DFT results

YbScS2 (space group R-3m, No. 166) / DFT (r2SCAN) / total magnetic moment per atom 0.00 Bohr magnetons per atom